Simulation summary

| crystal | symmetry | system | functional | VBM depth below vacuum [eV] |
|---|---|---|---|---|
| Pt3S2Te2Se2 | - | sheet | PBEsol | 5.14 |
| SnZrBr6(11-20) | R-3, no. 148 | 6.8 Å thick | r2SCAN | 6.97 |
| bismuth orthoborate(001) | P21/c, no. 14 | 7.9 Å thick | r2SCAN+D3(BJ) | 5.94 |
| BaSn2Te3(001) | C2/c, no. 15 | 8.7 Å thick | PBEsol | 4.37 |